Task: estimate the LAK on r2SCAN geometries result for a Zn atom (bonded to 4 O; 3.81 Å from the defect) at an O vacancy holding two H (charge +2; as one H on metal and a hydroxyl; the missing O was bonded to 1 In, 1 Ga and 2 Zn; nearest metals Ga at 1.8 Å, In at 2.1 Å, Zn at 2.4 Å, Zn at 2.5 Å and In at 3.5 Å) in a-InGaZnO4 model prepared by cooling at 270 K/ps (remark: such values missed their lab check; a learned potential made the glass).
Answer: ⁶⁷Zn quadrupole coupling constant (C_Q) 26.8 MHz

Task: estimate the HSE06 on r2SCAN geometries result for a Zn atom (bonded to 4 O; 3.87 Å from the defect) at an O vacancy holding one H (charge +1; as H on metal; the missing O was bonded to 2 In and 2 Zn; nearest metals Zn at 2.2 Å, In at 2.2 Å, Zn at 2.6 Å, Zn at 2.6 Å and In at 2.7 Å) in amorphous In-Ga-Zn oxide (In:Ga:Zn = 5:1:6) (remark: such values missed their lab check; a learned potential made the glass).
Answer: ⁶⁷Zn quadrupole coupling constant (C_Q) -12.9 MHz